DFT results

DFT (r2SCAN) predicts that IrCa2Ge2 (C2/m, #12) has a ⟨V_Bader⟩(Ca) of 14.2 Å^3, a ⟨V_Bader⟩(Ir) of 26.6 Å^3 and a ⟨V_Bader⟩(Ge) of 26.0 Å^3.
r2SCAN shifted to the HSE06 gap predicts that LiMg2ScS4 (P2/m) has a 589 nm refractive index for polarization 41° off the c-axis of 2.44, a refractive index along the b axis at 589 nm of 2.49 and a RI at 589 nm (vibration direction 22° from a) of 2.56.